According to r2SCAN, Cu4Nb7Hf3 in P4/mmm has an E_form of -0.07 eV/atom. At the r2SCAN level, TiMgK2Si2 in P-4m2 shows a V/N of 26.8 Å³ per atom. According to Boltzmann equation in PET-MAD, on a structure that the potential relaxed and DFT didn't, with Ac's mass set to 144, LaAl2AcO6 in Fm-3m (temperature: 300, grain: 20, mass of: Ac, mass: 144.0) has a relative coherence contribution to the lattice thermal conductivity at 300 K (BTE, machine-learned potential, mass of one element modified) of 5.00 %, a proportion of heat-carrying phonon scattering due to 4-phonon interactions at 300 K (Peierls-Boltzmann equation, machine-learning force field, one element assigned a different mass) of 9.0 %, a mean free path above which phonons carry half of the heat at 300 K (Boltzmann transport equation, machine-learned potential, altered mass for one element) of 7.8 nm, a κL along a at 300 K (MLIP + BTE, one element's mass changed) of 10.43 W/(m K), a BTE-calculated LTC along the b axis at 300 K using a machine-learned force field with one element assigned a different mass of 10.43 W/(m K) and a MLIP-based κph parallel to c at 300 K from the Peierls–Boltzmann equation, with one element assigned a different atomic mass of 10.43 W/(m K). At the r2SCAN level, YGaN2 in I-42d shows a calculated smallest direct band-gap energy Eg,dir of 3.02 eV.